First-principles data

Crystal; Case; Functional; Remark; Passivation reaction energy (negative if exothermic) exchanging atoms with double hcp La and hcp Hf (Fermi level at mid-gap of monolayer WSe2) [eV]
an O vacancy with 2 La in place of 2 Hf beside it near the interface of amorphous HfO2 on monolayer WSe2; 2.0 Å into the amorphous HfO2 from interface 1; HISS; "one site in one model; the defect moves or rebonds away from this site; includes a wider rearrangement of the stack; a lower structure may be missing; a hybrid's energy for a metal is a doubtful reference; not checked against measurements"; 0.96